DFT results

compound  case  theory  remark  result
reaction MoCl5(g) + 13/2 Si2Cl6(g) → MoSi2(s) + 11 SiCl4(g)  -  optB88-vdW//rev-vdW-DF2  this method missed its lab check, putting depositions too far uphill  reaction energy (electronic) -4.25 eV; free energy change of the reaction at 200 °C, 1 bar of each gas -5.96 eV; free energy change of the reaction at 300 °C, 1 bar of each gas -6.26 eV; free energy change of the reaction at 400 °C, 1 bar of each gas -6.55 eV
amorphous TiO2 film surface with an areal OH density of 4.1/nm²  reaction Ru(tmm)(CO)3 → Ru(tmm)(CO)2* + CO (Ru(tmm)(CO)3 = tricarbonyl(trimethylenemethane)ruthenium) at a full inhibitor layer of ethanol (bound by EtOH + OH* → C2H5O* + H2O; 4.1 per nm²), less one molecule per cell,, 1.46 nm² cell, gas at 10 Pa  transition-state theory on optB88-vdW//r2SCAN+rVV10  not checked against measurements; an unconfirmed saddle; one patch of a glass that a learned potential made; with estimated vibrations  log10 of the net turnover frequency in s⁻¹ at 150 °C, neglecting competing reactions -11.2; log10 of the net turnover frequency in s⁻¹ at 250 °C, neglecting competing reactions -9.2; log10 of the net turnover frequency in s⁻¹ at 350 °C, neglecting competing reactions -7.9
amorphous-phase Al2O3, θ(F) = 7.2 nm⁻²  reaction Al* + 3 F* + 2 Ga(NMe2)3(g) → Al vacancy + AlF(NMe2)2(g) + 2 GaF(NMe2)2(g) at a top Al atom (originally bonded to 2 O and 2 F), 1.11 nm² cell  ωB97M-V//r2SCAN+rVV10  r2SCAN+rVV10 missed its lab check on which materials etch; one patch of a glass that a learned potential made; the surface is metastable, as it has a lower form  overall reaction energy per atom removed 3.71 eV
gas-phase dissociative ionization e⁻ + Ge(allyl)Cl3 → GeCl3⁺ + allyl + 2 e⁻  -  PBE0-D3(BJ)//ωB97X-D3(BJ)  not checked against measurements  thermodynamic threshold (T = 0 K) 11.07 eV
Al/F co-substituted rutile TiO2 (1 Ti-site Al and 1 O-site F per 8 f.u.)  lowest arrangement found, (001) film at 0% biaxial strain, space group Cm  r2SCAN+rVV10  not checked against measurements  effective co-ordination number of titanium 5.7; maximum deviation of titanium from its ideal crystallographic position 0.22 Å; maximum deviation of oxygen from its ideal crystallographic position 0.08 Å; maximum deviation of fluorine from its ideal crystallographic position 0.09 Å
am-HfO2 with a surface OH concentration of 6.7 per nm²  Si atom (in C3H9Si; bonded to 3 C, and to O of the surface) of the adsorbed product of the step O-H* + SiMe3(NMe2) → O-SiMe3* + HNMe2, coverage 0.84 per nm²  r2SCAN+rVV10  one small patch, and a learned potential made the glass; the product may have lower forms  min. Si-C bond distance 1.87 Å; maximum Si–C bond length 1.88 Å; Si(adsorbate)-O(surface) bond distance 1.63 Å; z coordinate relative to the highest non-hydrogen atom of the slab without adsorbate 1.0 Å
gas-phase ion-pair formation e⁻ + Sc(vinyl)Cl2 → ScCl2⁺ + C2H3⁻ + e⁻  -  PBE0-D3(BJ)//ωB97X-D3(BJ)  not checked against measurements  thermodynamic threshold (T = 0 K) 10.01 eV
surface reaction CHC_ads → C2_ads + H_ads on single-crystal Ni(111)  -  harmonic transition-state theory on RPBE//rev-vdW-DF2  -  log10 of the rate constant of the forward reaction in s⁻¹ at 200 °C 0.4; log10 of the rate constant of the forward reaction in s⁻¹ at 300 °C 2.7; log10 of the rate constant of the forward reaction in s⁻¹ at 400 °C 4.3; log10(k_rev/s⁻¹) at 300 °C, per site at unit coverages 7.0
gas-phase electron-impact dissociative ionization HfCl3(NCO) + e⁻ → NCO⁺ + HfCl3 + 2e⁻  -  B2GP-PLYP-D3(BJ)//ωB97X-D3(BJ)  not checked against measurements  thermodynamic threshold (T = 0 K) 17.33 eV
gaseous CrBr3  -  r2SCAN-D4//PBE0-D3(BJ)  -  ΔE(BS doublet − quartet) 62.8 kJ/mol
N vacancy near the amorphous Al2O3/amorphous Si3N4 interface  0.2 Å into the amorphous Si3N4 from interface 2, at a site bonded to 2 Al + 2 Si  HSE06  one site in one model; a metastable level; the defect moves or rebonds away from this site; includes a wider rearrangement of the stack; this method missed its lab check; includes rebonding  mass-weighted displacement ΔQ between charge states +2 and +1 15.9 amu^½ Å
H + Hg system (two neutral atoms in free space)  lowest electronic state found, positive if the Hg end is positive  scalar-relativistic r2SCAN  -  dipole moment μ at an interatomic distance of 0.3 Å -0.30 D; dipole moment μ at an interatomic distance of 0.35 Å -0.33 D; dipole moment μ at an interatomic distance of 0.4 Å -0.32 D; dipole moment μ at an interatomic distance of 0.45 Å -0.30 D; dipole moment μ at an interatomic distance of 0.5 Å -0.29 D; dipole moment μ at an interatomic distance of 0.6 Å -0.36 D
bare Ir(111) slab  C atom (in C9H17N2Zr; bonded to 3 H and N; one of 4 alike) of reacted ZrCp(NMe2)3 (split into C9H17N2Zr (on Ir) and C2H6N (on Ir)), coverage 0.98 per nm²  r2SCAN ΔSCF on r2SCAN+rVV10 geometries  its lab check passed, but had no case like this; other products may be lower  C 1s core-level binding energy relative to EF (calibrated against one experimental peak) 285.19 eV
W(110) (clean surface)  trimethoxy(phenyl)silane adsorbed, 1.13 nm² cell  RPBE//r2SCAN+rVV10  not checked against measurements; crowded by its periodic images  molecular adsorption energy (negative if bound) -1.18 eV
amorphous In-Zn oxide (In:Zn = 1:2)  Zn atom (neighbours O at 1.91, 1.91 and 1.95 Å; H at 1.83 Å; nearest metal In at 3.00 Å; 1.83 Å from the defect) at an O vacancy holding one H (charge +1; as H on metal; the missing O was bonded to 2 In and 2 Zn; nearest metals Zn at 1.9 Å, In at 2.1 Å, In at 2.3 Å, Zn at 2.9 Å and Zn at 3.5 Å)  LAK on r2SCAN geometries  such values missed their lab check; a learned potential made the glass  ⁶⁷Zn quadrupolar coupling constant C_Q 27.8 MHz; EFG tensor asymmetry 0.53
wurtzite Al0.67Sc0.33N alloyed with Y at 16.7% of the cation sites  stress-free, one quasi-random Al24Sc16Y8N48 cell, lowest unconstrained path found for polarization reversal in 48 formula units  PBEsol  not checked against measurements  ferroelectric switching barrier 38.9 meV per formula unit
pristine TiN(100)  ordered monolayer of the thiol C12H10S (R-SH → RS* + ½ H2, R = biphenyl-4-yl), 3.2 molecules per nm², 2 per cell  rev-vdW-DF2  this kind of calculation missed its lab check  film thickness from the topmost atom of the uncoated substrate to the topmost atom of the monolayer, ignoring hydrogen 7.7 Å
Zr substituting for Ga at the 180° domain wall on (10-10) in wurtzite GaN  the zigzag inversion boundary IDB*, charge +1, one defect per 99 Å² of wall  HSE06 on r2SCAN+rVV10 geometries  not checked against measurements; uncorrected for its images' field, which can attract the wall  binding energy of the defect to the domain wall, positive for attraction 0.075 eV; absolute difference in defect energy between the two domains 0.000 eV
Cu2O(100) with 5.6 bridging OH per nm² (a model of copper's native oxide)  reaction O-H* + Ru(tmm)(CO)3 → O-Ru(CO)3(tmm·H)* (Ru(tmm)(CO)3 = tricarbonyl(trimethylenemethane)ruthenium) at a full inhibitor layer of bis(dimethylamino)dimethylsilane (bound by SiMe2(NMe2)2 + H* → SiC4H12N* + C2H7N; 1.4 per nm²), less one molecule per cell,, 1.43 nm² cell, gas at 10 Pa  transition-state theory on rev-vdW-DF2//r2SCAN+rVV10  not checked against measurements; with estimated vibrations  log10 of the rate constant from the adsorbed state in s⁻¹ at 250 °C 5.3
amorphous InGaZnO4 of low density (4.75 g/cm³)  O atom (bonded to 2 In and 1 Zn at 1.91 to 2.19 Å), defect-free, quenched sample 6  LAK on r2SCAN geometries  such values missed their lab check; a learned potential made the glass  NQCC C_Q for ¹⁷O 3.69 MHz
the reaction TaNI4* + H* → TaNI3* + HI* on N-terminated ε-TaN(10-11)  -  rev-vdW-DF2  this method puts whole depositions too far uphill  reaction energy at infinite separation of the adsorbed species 1.21 eV
HfF4(100) surface  reaction Hf* + 4 F* + H(Me2amd)(g) → Hf vacancy + HfF3(Me2amd)(g) + HF(g) (Me2amd = N,N'-dimethylacetamidinate) at a top Hf atom (originally bonded to 6 F), 1.52 nm² cell  RPBE//r2SCAN+rVV10  r2SCAN+rVV10 missed its lab check on which materials etch  overall reaction energy per atom removed 1.26 eV
gaseous ReBr3  name: rhenium tribromide  ωB97X-D3(BJ)  -  q_Hirshfeld(Re) 0.38 e; minimum Hirshfeld charge on a single Br atom -0.13 e; Hirshfeld charge of the most positive bromine atom -0.12 e; integrated spin density on the Re atom (Hirshfeld partitioning) 3.36; lowest Hirshfeld spin population on a single Br atom 0.18; max. Hirshfeld spin on any one Br atom 0.23
O-site vacancy in amorphous quaternary In–Ga–Zn–O, In:Ga:Zn = 4:1:1  174-atom sample no. 6  DD-PBE0 + transition-state theory with r2SCAN prefactors  a learned potential made the glass; not checked against measurements  Ea of defect diffusion in charge state +2, 100–400 °C 0.98 eV; log10 of the frequency factor D0 for diffusion in cm²/s, charge +2, 100–400 °C -1.3